- InGaZnO4 with an amorphous structure, O atom (bonded to 1 In, 1 Ga and 2 Zn; 3.94 Å from the defect) at an O vacancy (charge +2; the missing O was bonded to 1 In and 3 Zn; nearest metals Zn at 2.0 Å, In at 2.2 Å, Zn at 2.4 Å, Zn at 2.7 Å and Zn at 3.3 Å): r2SCAN (remark: not checked against measurements; a learned potential made the glass; includes a lasting rearrangement of the glass; without the cell's charged background, about 0.2 eV higher per unit of positive charge; with the core hole its sign may differ) O 1s binding energy shift without final-state effects, relative to the O average in the defect-free film 0.21 eV, O 1s binding energy shift in the initial-state approximation, relative to the same atom without the defect 0.09 eV